Calculated properties

We ran r2SCAN-L on N(S) (site 4 of 5) in Mo2S7Sn2Te [Cm, no. 8] (1 in 28) (remark: doubtful: it includes the strain energy of another functional's geometry) and found that its substitutional energy is 1.2 eV.

We ran vdW-DF-C09 on C(B) in BBaIr2P [I4mm, no. 107] (1 in 5) (remark: doubtful: it includes the strain energy of another functional's geometry) and found that its substitutional energy is 1.9 eV.

We ran r2SCAN+SOC on Zn(Si) in Hf2IrSi2 (hafnium iridium silicide) [C2/m, no. 12] (1 in 12) (remark: doubtful: it includes the strain energy of another functional's geometry) and found that its substitutional energy is 0.9 eV.

When Fe(Co) (site 1 of 3) in intermetallic Ir3Co4Ag [P2/m, no. 10] (1 in 16) is calculated with DFT-PBEsol, the substitutional energy is -0.2 eV.

When Co substituting for Ni in MgScNi4 [F-43m] (1 in 16) is calculated with DFT-PBEsol, the substitutional energy is 0.5 eV.

When Sn(Ge) (8-fold site) in HfGe2 (hafnium germanide) [C2/c, no. 15] (1 in 20) is calculated with r2SCAN+D3(BJ)-ATM (remark: doubtful: it includes the strain energy of another functional's geometry), the substitutional energy is 0.6 eV.

When Hf(Zr) (15-fold site) in Zr5Ge3 (zirconium germanide) [P63/mcm, no. 193] (1 in 20) is calculated with DFT-r2SCAN, the substitutional energy is 0.3 eV.

We ran DFT-HSE06 on Mg(Au) (site 3 of 3) in Ba2AgAu4Sb3 (barium silver gold antimonide) [C222, no. 21] (1 in 12) and found that its substitutional energy is 0.3 eV.

When Sc(Sr) in CsSrF3 (cesium strontium fluoride) [Pm-3m, no. 221] (1 in 8) is calculated with DFT-r2SCAN, the substitutional energy is 1.9 eV.

We ran DFT-HSE06 on Ga(Ge) in TiIrGe (titanium iridium germanide) [P-6m2, no. 187] (1 in 12) and found that its substitutional energy is 0.1 eV.

When Zn(Li) in F6LiSb [R-3, no. 148] (1 in 4) is calculated with PET-OMat-S (machine-learned potential), the substitutional energy is 2.4 eV.

When Ti(Si) (site 3 of 3) in open-framework Si (Si24) (1 in 36) is calculated with SG4, the substitutional energy is 2.4 eV.